Calculated properties

GLLB-SC run on Na2OsO4 in No. 189 (remark: doubtful) finished: mh* (harmonic average over directions) = 1.598 m0
GFN1-xTB (tight binding) run on TaWMo2Se8 in No. 25, (010) biaxial strain, ε∥ = +3%, ε⊥ = 0 finished: near-Fermi-level density of states (DOS, window half-width ≈ 0.4 eV) = 0.311 states/eV per atom, strain energy = 18.17 meV/atom, ⟨σ∥⟩ (tension positive) = 4.773 GPa